Calculated properties

r²SCAN predicts that Co2ZnC (cobalt zinc carbide) (space group R-3m) has a volume of 10.2 Å³/atom.